| Crystal | Space group | Case | Functional | Remark | Result |
|---|---|---|---|---|---|
| lanthanum cadmium platinum oxide La₂CdPtO₆ | No. 148 | -1.2% uniaxial strain along [1-100] | PET-OMAD-S+D3(BJ) (machine-learned potential) | - | energy relative to the unstrained cell 0.632 meV/atom; uniaxial stress, positive in tension -1.310 GPa |
| TaWCo₆ intermetallic | No. 25 | -2% biaxial strain in the (001) plane | EAM (force field) | - | energy relative to the unstrained cell 8.523 meV/atom; mean in-plane stress, positive in tension -5.685 GPa |
| Pd5Cu4 | I4/mmm | +2% biaxial strain in the (100) plane | EAM (force field) | - | energy relative to the unstrained cell 7.568 meV/atom; mean in-plane stress, positive in tension 4.418 GPa |
| ZrSnS2Se2 | Cm | -1.5% biaxial strain in the (010) plane | PET-MAD-S 1.6 (machine-learned potential) | - | energy relative to the unstrained cell 2.950 meV/atom; mean in-plane stress, positive in tension -1.249 GPa |
| barium niobium oxide Ba₂Nb₅O₉ | No. 123 | +3% biaxial strain in the (001) plane, other dimensions held | PET-OMat-S (machine-learned potential) | - | energy relative to the unstrained cell 31.36 meV/atom; mean in-plane stress, positive in tension 11.19 GPa |
| strontium calcium oxide SrCaO₂ | No. 166 | +2% biaxial strain in the (0001) plane, other dimensions held | rigid-ion Morse (force field) | - | energy relative to the unstrained cell 7.686 meV/atom; mean in-plane stress, positive in tension 3.854 GPa |
| Mo4AuGeC2 | P-6m2 | -2.4% uniaxial strain along [11-20] | PET-OMAD-S (machine-learned potential) | - | energy relative to the unstrained cell 5.133 meV/atom; uniaxial stress, positive in tension -4.965 GPa |
| Fe₅Co₃PtNi intermetallic | No. 99 | -0.5% uniaxial strain along [110] | MACE-MPA-0 (machine-learned potential) | doubtful: it relaxed to a cell whose proportions differ from the given one's by over 8% | energy relative to the unstrained cell 0.099 meV/atom; uniaxial stress, positive in tension -0.505 GPa |
| Zn₂Ba₄PNAs₂ | No. 6 | -1.5% biaxial strain in the (001) plane | DFT (r2SCAN) | - | energy relative to the unstrained cell 3.068 meV/atom; mean in-plane stress, positive in tension -1.099 GPa |
| potassium thallium chloride KTlCl₄ | No. 88 | +3% biaxial strain in the (100) plane | PET-MAD-S 1.6 (machine-learned potential) | - | energy relative to the unstrained cell 2.572 meV/atom; mean in-plane stress, positive in tension 0.446 GPa |
| MgCdHg2Se4 | P3m1 | -1% biaxial strain in the (0001) plane | DFT (r2SCAN) | - | energy relative to the unstrained cell 1.572 meV/atom; mean in-plane stress, positive in tension -0.830 GPa |
| Bi4SSeTe4 | R3m | -1% uniaxial strain along [11-20] | GFN1-xTB (tight binding) | - | energy relative to the unstrained cell 0.060 meV/atom; uniaxial stress, positive in tension -0.234 GPa |
| Fe3Cu4 | R3 | +4.5% biaxial strain in the (10-10) plane, other dimensions held | DFT-PBEsol | doubtful | energy relative to the unstrained cell 49.43 meV/atom |
| La3Ga5SnO14 | P321 | -2% biaxial strain in the (0001) plane | PET-OMAD-S (machine-learned potential) | - | energy relative to the unstrained cell 6.718 meV/atom; mean in-plane stress, positive in tension -4.079 GPa |
| AuCu intermetallic | No. 221 | -1.2% biaxial strain in the (001) plane | SG4 | doubtful: the k-mesh, or the interpolation on it, may be too coarse | energy relative to the unstrained cell -1.407 meV/atom |
| tetragonal copper cadmium germanium selenide | - | -1.2% uniaxial strain along [110] | DFT-PBEsol | - | energy relative to the unstrained cell 0.802 meV/atom; uniaxial stress, positive in tension -0.817 GPa |
| C₃₁H₁₉N₃ | No. 9 | -1.5% biaxial strain in the (001) plane, other dimensions held | PET-OMAD-S+D3(BJ) (machine-learned potential) | - | energy relative to the unstrained cell 0.324 meV/atom; mean in-plane stress, positive in tension -0.430 GPa |
| Sn₂GeSe₆ | - | 2D sheet, +0.5% biaxial strain in its plane | DFT (r2SCAN) | - | energy relative to the unstrained cell 0.512 meV/atom; mean in-plane stress, positive in tension 0.445 N/m |
| Si3Ge6C | R3m | +2% uniaxial strain along [0001], other dimensions held | PET-OMat-S (machine-learned potential) | - | energy relative to the unstrained cell 4.124 meV/atom; uniaxial stress, positive in tension 3.200 GPa |
| Ti₂WS₂Se₄ | No. 156 | -1% biaxial strain in the (0001) plane | rev-vdW-DF2 | - | energy relative to the unstrained cell 2.796 meV/atom; mean in-plane stress, positive in tension -1.988 GPa |
| GeAsSe | No. 52 | +2.25% biaxial strain in the (001) plane, other dimensions held | PET-MAD-S 1.6+D3(BJ) (machine-learned potential) | - | energy relative to the unstrained cell 7.750 meV/atom; mean in-plane stress, positive in tension 2.053 GPa |
| C40 niobium disilicide | - | +1.5% biaxial strain in the (10-10) plane | PET-OMat-S (machine-learned potential) | - | energy relative to the unstrained cell 7.958 meV/atom; mean in-plane stress, positive in tension 5.631 GPa |
| Fe₅RhPt₂ intermetallic | No. 139 | -1% biaxial strain in the (001) plane | MACE-MPA-0 (machine-learned potential) | - | energy relative to the unstrained cell 1.029 meV/atom; mean in-plane stress, positive in tension -1.213 GPa |
| magnesium metagermanate | No. 146 | -3.6% biaxial strain in the (0001) plane, other dimensions held | DFT-PBEsol | - | energy relative to the unstrained cell 41.83 meV/atom; mean in-plane stress, positive in tension -20.41 GPa |